DFT results

1. Au3Na2KSbAs (R3m, rhombohedral): PBEsol+D3 mixing enthalpy with respect to R-3m KNa2Au3As2 and R-3m KNa2Au3Sb2 3.149 meV atom⁻¹